DFT results

crystal; symmetry; system; functional; remark; result
surface reaction NHN_ads → N2_ads + H_ads on single-crystal Ru(10-11); -; -; RPBE//rev-vdW-DF2; -; activation barrier from the adsorbed reactant 0.84 eV
reaction AlH2(acac)* → AlH(acac)* + H* on Al-terminated θ-CuAl2(001); -; acac: acetylacetonate; harmonic transition-state theory on RPBE//rev-vdW-DF2; -; log10 of the reaction probability per collision from the gas (300 °C) -6.2
Br atom elimination from MoCl3Br upon gas-phase electron capture to leave the MoCl3⁻ anion; -; -; CCSD(T)//ωB97X-D3(BJ); "not checked against measurements; some of this molecule's thresholds have a large triples correction"; thermochemical threshold energy at 0 K 0.26 eV
Al/Ta co-substituted Pca2₁ Hf0.5Zr0.5O2 (Al on 6.25% of cation sites, Ta on 6.25% of cation sites); -; 0 GPa, Hf14Zr14Al2Ta2O64 quasirandom supercell, single configuration; r2SCAN+rVV10; not checked against measurements; mean optical permittivity 4.86
Si_2O≡Si dangling bond near the Si(001)/SiO2 interface; -; 1.2 Å into the Si from interface 1, total charge 0, reaction: Si-H + HF → Si-F + H2; RPBE; "one path at one site in one model; the reactants have a lower arrangement; not checked against measurements"; "forward barrier 0.86 eV; reaction energy (final less initial state) -1.60 eV"
(100) LiF; -; reaction Li* + F* + NH3(g) → Li vacancy + LiF(NH3)(g) at a top Li atom (originally bonded to 5 F), 1.18 nm^2 surface supercell; rev-vdW-DF2//r2SCAN+rVV10; not checked against measurements; overall reaction energy per atom removed 2.94 eV
gas-phase dissociative electron attachment e⁻ + AlCl2(OEt) → AlCl2 + OEt⁻; -; -; CCSD(T)//ωB97X-D3(BJ); not checked against measurements; thermochemical threshold energy at 0 K 3.28 eV
CoCp(CO)2 adsorbed on bare Ti(0001); -; not dissociated, surface concentration 0.84E14 cm-2; rev-vdW-DF2; "the same calculation in r2SCAN+rVV10 missed its lab check; the program warned about an electronic state; partly dissociated, with a bond stretched by over 18%"; adsorption energy (negative if bound) -7.82 eV
PtLuAs; P63/mmc; r²SCAN geometry; r2SCAN + SOC; -; "product ρλ of resistivity and mean free path (constant mean free path, along a) 44.2 ×10⁻¹⁶ Ω m²; product ρλ of resistivity and mean free path (constant mean free path, along c) 16.5 ×10⁻¹⁶ Ω m²; product ρλ of resistivity and mean free path (constant mean free path, from the conductivity's mean over directions) 28.3 ×10⁻¹⁶ Ω m²"
a-InGaZnO4 model prepared by cooling at 270 K/ps; -; "O atom (bonded to 2 In and 1 Zn; 3.87 Å from the defect) at an O vacancy (charge 0; the missing O was bonded to 1 In, 1 Ga and 2 Zn; nearest metals Ga at 1.7 Å, In at 1.8 Å, Zn at 2.5 Å, Zn at 2.6 Å and Ga at 3.4 Å)"; DFT (r2SCAN); "such values missed their lab check; a learned potential made the glass"; "quadrupole coupling C_Q of ¹⁷O 5.70 MHz; field-gradient asymmetry η 0.51"
clean copper (111) surface; -; "reaction Hf(NMe2)4 → Hf(NMe2)3* + NMe2* (Hf(NMe2)4 = tetrakis(dimethylamido)hafnium) at a full inhibitor layer of diethyl sulfide (bound by Et2S → C4H9S* + ½ H2; 2.7 per nm²), less one molecule per cell,, 1.48 nm² supercell, gas pressure 10 Pa"; transition-state theory on rev-vdW-DF2//r2SCAN+rVV10; "not checked against measurements; an unconfirmed saddle; the inhibitors move aside, over an unknown barrier; with estimated vibrations"; log10 of the rate constant of the reaction from the adsorbed state in s⁻¹ (250 °C) -1.6
densified amorphous SiO2 network; -; one He atom, closest guest–host pair He···O at 2.16 Å, in one cell's bottleneck, bounded by a ring of 8 Si plus 8 O and centred 1.91 Å from the nearest atom of the glass without the guest; PBE0-D3(BJ) on r2SCAN+rVV10 geometries; "not checked against measurements; the glass is a bond-switching model"; "barrier to permeation (highest point of the easiest path through the glass, relative to the free gas) 0.50 eV; barrier to diffusion (highest point of the easiest path through the glass, relative to the lowest site) 0.55 eV"
the gas-phase dissociation RuOF3⁻ → RuOF2 + F⁻; -; -; ωB97M-V//ωB97X-D3(BJ); "not checked against measurements; a ground state's spin is unsure"; dissociation energy at 0 K 3.29 eV
cleavage of the CHF2CHF–CF3 bond in gas-phase CF3CHFCHF2; -; parent molecule: 1,1,1,2,3,3-hexafluoropropane; B2GP-PLYP-D3(BJ)//ωB97X-D3(BJ); not checked against measurements; bond dissociation energy at 0 K 3.90 eV
C54 TiSi2; Fddd; Cd-on-Ti substitution; DFT (r2SCAN); not checked against measurements; "relaxation volume 9.0 Å³; slope of the formation energy with tensile biaxial strain in the (001) plane -113 meV/%; slope of the formation energy with tensile strain under uniaxial stress along [100] -18 meV/%"
gas-phase dipolar dissociation e⁻ + YS → Y⁺ + S⁻ + e⁻; -; -; r2SCAN-D4//ωB97X-D3(BJ); "not checked against measurements; a ground state's spin is unsure"; thermochemical threshold energy at 0 K 9.60 eV
β-Ga2O3; -; Ag interstitial; DD-RSH-CAM + a hydrogenic model with r2SCAN's band mass; "a lower state may be missing; less sure for a partly filled d or f shell; the host's gap may be too wide; this method missed its lab check"; "transition level above valence band (+1/0) 5.71 eV; transition level below conduction band (+1/0) 0.03 eV"
clean Si(001)-2×1, strained by +3.0% in its plane; -; "reaction Si2H6(g) → SiH3* + SiH3* (dissociative adsorption; the two halves go to facing atoms of two dimer rows) at whichever two nearby dimer atoms give the lowest path (bare Si and bare Si), 2.51 nm² cell"; rev-vdW-DF2//r2SCAN+rVV10; "not checked against measurements; a bare dimer is flat rather than buckled in some state; on this stretched face a flat dimer may be lower"; "adsorption energy before reaction (negative if bound) -0.61 eV; reaction energy (from the separated reactants to the product) -2.13 eV; reaction energy (from the separated reactants to the product, at the best site found) -2.45 eV"
Cl at the asymmetric 35.4° grain boundary (1 -4 1)/(-11 -4 5) (Σ27) in L12 Al3Sc; -; lowest arrangement found, 1.88 solute atoms per nm²; DFT-PBEsol; "not checked against measurements; the solute changed the boundary's structure; a lower structure may exist"; segregation energy from its most stable site in bulk Al3Sc (negative if bound) (mean per solute atom) -4.28 eV
cubic diamond (C); -; substitutional Si adjacent to the H interstitial, q = +1, point group C1; RPBE at r2SCAN's lattice; -; mean distance from H to 2 C neighbours (for the defect's H, 96-site cell, one k-point) 1.146 Å
bare α-Al2O3(0001); -; ordered monolayer of the carboxylic acid C19H38O2 (R-COOH → RCOO* + H*, R = octadecyl, H* on a surface anion), 3.41 molecules per nm², 2 per cell; rev-vdW-DF2; -; "number of gauche bonds in the tails 0 per cell; mean number of bonds to the surface 1.5 per molecule; mean bond length from the molecule's O to the surface's Al 1.84 Å"
alpha-quartz GeO2; P3121; Ga-on-Ge substitution; DD-RSH-CAM; "the host's gap may be too wide; this method missed its lab check"; "transition level above valence band (0/-1) 3.59 eV; transition level below conduction band (0/-1) 5.08 eV"
an O vacancy in amorphous In-Ga oxide (In:Ga = 1:1); -; 180-atom sample no. 2, Fermi level at the conduction band minimum, against ½O2; DFT (r2SCAN); "a learned potential made the glass; not checked against measurements; corrected for the glass's own relaxation"; formation energy at the most stable site (charge +2) 1.93 eV
gaseous trifluoroacetylacetone (enol) (Htfac); -; C atom (bonded to H and 2 C), isolated molecule; r2SCAN on r2SCAN+rVV10 geometries; -; "Bader charge of C (ground state) 0.09 e; Bader charge of C (with the core hole, counting its charge) -1.26 e"